{"formula": "Al₃Ni₂", "sg": "P3̄m1, No. 164", "case": "Brᵢ, Br on the Ni site with the host atom pushed off it, p(HBr) = p(H₂) = 1 bar, assuming no compound formation", "xc": "PBEsol on rescaled r²SCAN geometries", "remark": "not checked against measurements; the lowest interstitial has a host atom off its site, which may take a high barrier to reach", "log₁₀ ceq (dissolved Br atoms per host atom, T = 100 °C)": -50.7, "log₁₀ ceq (dissolved Br atoms per host atom, T = 400 °C)": -30.1, "log₁₀ ceq (dissolved Br atoms per host atom, T = 800 °C)": -20.5}
{"formula": "otherwise H-covered AlN(0001)", "case": "reaction AlCl3(g) + NH2* → NH(AlCl2)* + HCl(g) (exchange with a surface group; the two bonds swap partners) at a surface Al atom, H on three top atoms in four, a neighbouring Al bears H, 1.00 nm² cell", "xc": "r²SCAN+rVV10", "remark": "not checked against measurements; the surface rearranged as it relaxed", "energy change on going from the separated reactants to the separated products [eV]": -0.61}
{"formula": "hydroxylated monoclinic HfO2(-111), with 2.3 terminal OH and 2.3 bridging OH per nm²", "case": "recoil ejection of O from the surface, kick along the outward normal to the O atom, which has 3 O-Hf bonds to the surface and lies 1.75 Å below the highest atom, 1.31 nm² cell at 0 K, one trajectory after a recoil of 10.97 eV", "xc": "r²SCAN molecular dynamics", "O rise (t = 4.77 fs) [Å]": 0.54, "O rise (t = 10.07 fs) [Å]": 1.07, "O rise (t = 15.37 fs) [Å]": 1.51, "O rise (t = 23.38 fs) [Å]": 2.04, "O rise (t = 32.38 fs) [Å]": 2.53, "O rise (t = 42.88 fs) [Å]": 3.03}
{"formula": "the second transition state in the aqueous cleavage of the Si-N bond of Si(NH2)F2-NHSiH3 (a cluster model of silicon nitride) by HF with HCl", "case": "3 further explicit waters, etchant at 1 mol/L, its parts already together, associative path; at this point: 2 H transfers", "xc": "ωB97M-V/SMD//B3LYP-D4", "WBI of the Si–N bond to the leaving group": 0.66, "central Si atomic charge (IAO) [e]": 1.99, "charge of the departing N atom in the intrinsic atomic orbital basis [e]": -1.10}